DFT results

- rubidium strontium cadmium oxide Rb$_2$SrCd$_2$O$_4$ [C2/m]: DFT-PBEsol ε(0) 10.1